Computed values

An isolated sheet of InS (two monolayers in the same orientation, sulfur above indium) was studied in PBE+D3(BJ), where its lattice constant a equals 3.864 Å, its mean distance to the nearest neighbour equals 2.530 Å, its height between the outermost atoms equals 13.23 Å and its spacing of the two layers' centres equals 8.056 Å.
Within PBE+D3(BJ), a sheet of NbNBr (two layers, turned 180°, Br over N) is found to have a lattice constant a of 3.294 Å, a mean distance to the nearest neighbour of 2.279 Å, a height between the outermost atoms of 8.627 Å and a spacing of the two layers' centres of 5.890 Å.
Measurements on HfTiO4 (Pbcn) find a density of 7.21 g/cm³. Within PBEsol, HfTiO4 (space group P21212) is found to have a lattice constant a of 4.693 Å, a lattice constant b of 5.062 Å, a lattice constant c of 5.608 Å, a density of 7.238 g/cm³, a mean distance to the nearest neighbour of 1.951 Å and a mean distance from Hf to its 6 nearest neighbours of 2.069 Å.
Within PBEsol, Sn2S2SeTe (space group Pm) (remark: doubtful) is found to have a lattice constant a of 6.204 Å.
An isolated sheet of GaSe (parallel bilayer, Se-on-Se stacking) was studied in PBE+D3(BJ), where its lattice constant a equals 3.767 Å, its mean distance to the nearest neighbour equals 2.460 Å, its height between the outermost atoms equals 13.40 Å and its spacing of the two layers' centres equals 8.594 Å.
An isolated sheet of SnS2 (bilayer, 0° twist, S over deeper-lying S) was studied in PBE+D3(BJ), where its lattice constant a equals 3.665 Å, its mean distance to the nearest neighbour equals 2.583 Å, its height between the outermost atoms equals 8.784 Å and its spacing of the two layers' centres equals 5.819 Å.
An isolated sheet of GeBi2Te4 (two monolayers stacked with a 180° twist, tellurium above tellurium) was studied in rev-vdW-DF2, where its lattice constant a equals 4.310 Å, its mean distance to the nearest neighbour equals 3.031 Å, its height between the outermost atoms equals 26.57 Å and its spacing of the two layers' centres equals 15.25 Å.
When Pb (Fm-3m) is measured, a = 4.95 Å (cF4, 298 K) and the density is 11.36 g/cm³ (fcc, 293 K). Pb (space group Fm-3m) was studied in PBEsol, where its lattice constant a equals 4.943 Å, its density equals 11.39 g/cm³, its mean distance to the nearest neighbour equals 3.496 Å and its mean distance from Pb to its 12 nearest neighbours equals 3.496 Å.
Within r2SCAN+rVV10, an isolated sheet of BP (bilayer, 0° twist, B at the hollow site) is found to have a lattice constant a of 3.199 Å, a mean distance to the nearest neighbour of 1.847 Å, a height between the outermost atoms of 3.752 Å and a spacing of the two layers' centres of 3.746 Å.
Ta2MoCo (space group Fm-3m) was studied in PBE, where its lattice constant a equals 6.312 Å, its density equals 13.65 g/cm³, its mean distance to the nearest neighbour equals 2.733 Å and its mean distance from Mo to its 8 nearest neighbours equals 2.733 Å.
Within PBEsol, SiGeO4 (space group F-43m) is found to have a lattice constant a of 7.684 Å, a density of 2.412 g/cm³, a mean distance to the nearest neighbour of 1.628 Å and a mean distance from Ge to its 4 nearest neighbours of 1.716 Å.
HfZrN2 (space group P-6m2) was studied in PBE, where its lattice constant a equals 3.174 Å, its lattice constant c equals 5.473 Å, its density equals 10.35 g/cm³, its mean distance to the nearest neighbour equals 2.281 Å and its mean distance from N to its 6 nearest neighbours equals 2.287 Å.
Within PBE, CuPt-ordered InGaSb2 (space group R3m) is found to have a lattice constant a of 4.546 Å, a lattice constant c of 22.31 Å, a density of 5.341 g/cm³, a mean distance to the nearest neighbour of 2.741 Å and a mean distance from Ga to its 4 nearest neighbours of 2.739 Å.
In experiments on CuGaSe2 (I-42d), a = 5.618, c = 11.01 Å (chalcopyrite, 298 K) and the density is 5.56 g/cm³ (chalcopyrite). chalcopyrite CuGaSe2 (space group I-42d) was studied in PBE, where its lattice constant a equals 5.673 Å, its lattice constant c equals 11.26 Å, its density equals 5.338 g/cm³, its mean distance to the nearest neighbour equals 2.440 Å and its mean distance from Se to its 4 nearest neighbours equals 2.450 Å.
Within rev-vdW-DF2, a sheet of CdSiSeTe2 (two layers, parallel, Te over Si) is found to have a lattice constant a of 3.819 Å, a mean distance to the nearest neighbour of 2.779 Å, a height between the outermost atoms of 17.26 Å and a spacing of the two layers' centres of 10.36 Å.
Within r2SCAN, CoNiGeSi (space group Pmm2) is found to have a lattice constant a of 2.983 Å, a lattice constant b of 3.358 Å, a lattice constant c of 4.747 Å, a density of 7.626 g/cm³, a mean distance to the nearest neighbour of 2.349 Å and a mean distance from Co to its 12 nearest neighbours of 2.598 Å.
An isolated sheet of BiSbTe3 (bilayer, 0° twist, Te over deeper-lying Te) was studied in PBE+D3(BJ), where its lattice constant a equals 4.300 Å, its mean distance to the nearest neighbour equals 3.051 Å, its height between the outermost atoms equals 17.53 Å and its spacing of the two layers' centres equals 10.07 Å.
Within PBE+D3(BJ), an isolated sheet of InSbSeTe2 (two monolayers in the same orientation, tellurium above indium) is found to have a lattice constant a of 4.174 Å, a mean distance to the nearest neighbour of 2.931 Å, a height between the outermost atoms of 16.58 Å and a spacing of the two layers' centres of 9.773 Å.
FeCo3 (space group Pmm2) was studied in PBE, where its lattice constant a equals 2.498 Å, its lattice constant b equals 4.111 Å, its lattice constant c equals 4.319 Å, its density equals 8.709 g/cm³, its mean distance to the nearest neighbour equals 2.486 Å and its mean distance from Fe to its 12 nearest neighbours equals 2.505 Å.
An isolated sheet of GaTe (two monolayers stacked with a 180° twist, tellurium above tellurium) was studied in PBE+D3(BJ), where its lattice constant a equals 4.074 Å, its mean distance to the nearest neighbour equals 2.561 Å, its height between the outermost atoms equals 14.11 Å and its spacing of the two layers' centres equals 9.096 Å.
An isolated sheet of VTe2 (two monolayers stacked with a 180° twist, tellurium above tellurium) was studied in rev-vdW-DF2, where its lattice constant a equals 3.574 Å, its mean distance to the nearest neighbour equals 2.707 Å, its height between the outermost atoms equals 11.05 Å and its spacing of the two layers' centres equals 7.540 Å.
Within PBE+D3(BJ), an isolated sheet of SnSb2Se2Te2 is found to have a lattice constant a of 4.168 Å, a mean distance to the nearest neighbour of 2.923 Å and a height between the outermost atoms of 10.61 Å.
An isolated sheet of InGaSe2 (bilayer, one layer rotated by 180°, Se at the hollow site) was studied in PBE+D3(BJ), where its lattice constant a equals 3.894 Å, its mean distance to the nearest neighbour equals 2.572 Å, its height between the outermost atoms equals 13.23 Å and its spacing of the two layers' centres equals 8.107 Å.
Within PBE+D3(BJ), an isolated sheet of TiSSe (two monolayers stacked with a 180° twist, sulfur above titanium) is found to have a lattice constant a of 3.421 Å, a mean distance to the nearest neighbour of 2.453 Å, a height between the outermost atoms of 8.888 Å and a spacing of the two layers' centres of 5.890 Å.